First-principles data

When Mo$_3$WTe$_8$ (No. 44) (uniaxial strain ∥ [100]: +0.5%) is calculated with DFT (PBE) (remark: doubtful: the k-points may have missed a band edge, or a crossing of bands), the CBM effective mass is 0.50 m_e.
When Ni3CuAl4 (R-3m) (-1% biaxial strain in the (0001) plane) is calculated with DFT (PBEsol), the cell volume per atom is 11.8 Å³/atom.
We ran SevenNet-l3i5 (machine-learned potential) on BiNaO$_2$ (No. 99) (remark: doubtful: it relaxed to a cell whose proportions differ from the given one's by over 8%) and found that its elastic tensor component C$_{11}$ is 48.88 GPa, its elastic tensor component C$_{12}$ is 108.7 GPa, its elastic tensor component C$_{13}$ is 11.23 GPa, its elastic tensor component C$_{33}$ is 14.60 GPa and its elastic tensor component C$_{44}$ is 7.84 GPa.
We ran DFT (PBE) on Y9V8Fe2Ge10 (Immm) and found that its magnetic moment is 0.01 μ_B/atom.
When hexagonal lanthanum oxide (biaxial ε$_∥$ = -4.5%, (11$\bar{2}$0) plane) is calculated with DFT (PBE), the CBM effective mass is 1.20 m_e.
We ran GW (G0W0@PBE) on InScO3 (P63/mmc) (on the lattice of InGaO3) and found that its calculated electronic band gap is 4.38 eV.
When ScLiBa$_2$O$_4$ (No. 123) is calculated with RPBE, the directional harmonic mean hole mass ⟨1/m$_h$*⟩⁻¹ is 0.970 m_e.
When MgGe2HfO5 (P3m1) is calculated with rVV10, the calculated direct band gap is 1.031 eV.